Ti6AlTlN2 [Fm-3m] / DFT (PBE) / frequency of the highest optical mode at Γ in the computed cell: 587.7 cm^-1 / excess enthalpy over a mechanical mixture of Pm-3m Ti$_{3}$TlN and Pm-3m Ti$_{3}$AlN: 11.84 meV atom⁻¹ / G$_{H}$: 20.14 GPa / polycrystalline Young's modulus (Hill): 57.98 GPa / ν$_{H}$: 0.440
NbWCN [#156], (11-20) face, 8.8 Å thick film / DFT (PBE) / computed band gap E$_{g}$: 0.00 eV
BeGeAs$_{2}$ [#160], (11-20) face, 3.8 Å thick film / rev-vdW-DF2 / computed band gap E$_{g}$: 0.90 eV
ordered In$_{0.5}$Ga$_{0.5}$Se [#164], 2D sheet, 1L nanosheet / PET-OMat-S+D3(BJ) (machine-learned potential) / heat of formation: -0.44 eV/atom